- single oxygen atom adsorbed on the clean β-Mo$_2$N(001) surface, coverage of 0.69 × 10¹⁴ cm⁻²: RPBE (remark: the surface is metastable, as it has a lower form) shortest O(adsorbate)-Mo(surface) bond length 2.00 angstrom
- EtCOOH adsorbed on Mo(110), with half a layer of O in threefold hollows (2×1), molecularly adsorbed at 0.89 per nm²: vdW-DF2 shortest O(adsorbate)-Mo(surface) bond length 2.28 angstrom